First-principles data

short-circuited W(110)/Pca2_1-Hf0.5Zr0.5O2(001)/W(110) heterostructure, 8 cation layers thick, ordered alloy, bcc W strained to match the film, abrupt interfaces, single domain, polarization relative to cubic fluorite, 1/2 extra F per outermost cation at the top interface, P pointing toward that interface / TASK on r2SCAN+rVV10 geometries (remark: not checked against measurements) / Φ_n(top interface) − Φ_n(stoichiometric top interface): 0.09 eV